Calculated properties

At the r²SCAN+D3(BJ) level, Ba3MoO6 [C2/m] (remark: without LO-TO splitting) shows a highest phonon wavenumber at q = 0 (without LO–TO splitting) of 766 cm-1.